Task: estimate the HSE06 result for TaCo₂Al (Fm3̄m) (biaxially strained by -0.75% in the (001) plane) (remark: without LO-TO splitting).
Answer: highest zone-center phonon 325 cm-1

Task: estimate the r²SCAN result for Nb₃RuCN₃ (Pm).
Answer: volume 10.8 Å³/atom